crystal & space group & case & method & hole effective mass (harmonic mean over directions) [m0] & energy relative to the unstrained structure [meV per atom] & τ [GPa] \\
\hline
orthorhombic SnGeS$_{2}$ & Pmn2$_{1}$, #31 & shear strain of +3.6% between the [001] and [100] directions & rev-vdW-DF2 & 0.322 & 3.777 & 1.480 \\